| formula | symmetry | system | functional | mean atomic volume [Å3/atom] |
|---|---|---|---|---|
| Ga2TaAsO8 | #65 | -1.2% (010) biaxial strain | r²SCAN+D3(BJ)-ATM+SOC | 10.0 |
| SrBe2P2 | I4/mmm | - | HSE06 | 16.7 |